DFT results

1. Ba16CeHf7O32 (P4/mmm): PBE0 magnetic moment 0.00 μB per atom
2. CuBeGaTe3 (Cm): DFT (r2SCAN) magnetic moment 0.00 μB per atom
3. Ti4CN (P21/c): DFT (r2SCAN) magnetic moment 0.00 μB per atom
4. Y3ZrO6 (R-3): DFT (r2SCAN) magnetic moment 0.00 μB per atom
5. Nb14S5 (Pnma): r2SCAN+rVV10 magnetic moment 0.00 μB per atom
6. BaAs3 (C2/m): r2SCAN+rVV10 magnetic moment 0.00 μB per atom
7. NbNi (R-3m): DFT (r2SCAN) (remark: the magnetic order is undecided) magnetic moment 0.13 μB per atom
8. Ca2NdNbO6 (Pc): DFT (r2SCAN) (remark: 4f moments left out) magnetic moment 0.00 μB per atom